[r²SCAN+rVV10] As2Te2Se in R-3m, No. 166: density = 6.03 g/cc, energy relative to competing phases = 2 meV/atom, cohesion energy = 2.82 eV/atom